Compound; Symmetry; System; Theory; r2SCAN superconducting Tc for n-type doping of 0.1 electrons/atom [K]; Tc (anisotropic, r2SCAN, 0.1 e⁻/atom doping) [K]; r2SCAN electron-phonon coupling constant λ at a doping of 0.1 electrons per atom; Logarithmic moment ω_log of the r2SCAN Eliashberg spectral function at a doping level of 0.1 e⁻/atom [meV]
Ba2InO3F; I4mm; carriers: electrons, per-atom: 0.1; r2SCAN; 10.8; 11.3; 1.06; 12.4